First-principles data

crystal; system; theory; remark; ¹⁷O quadrupole coupling constant (C_Q) [MHz]; asymmetry parameter η of the electric field gradient tensor
amorphous InGaZnO4 of low density (5.53 g/cm³); O atom (bonded to 1 In and 3 Zn at 1.95 to 2.18 Å), defect-free, quenched sample 1; DFT (r2SCAN); "such values missed their lab check; a learned potential made the glass"; 2.49; 0.77